Calculations on LiNbO3 [#12] (+1% axial strain along [010] at fixed cross-section) with CHGNet 0.3.0+D3(BJ) (machine-learned potential) yield a strain energy of 0.506 meV per atom and a uniaxial stress σ (positive in tension) of 1.346 GPa.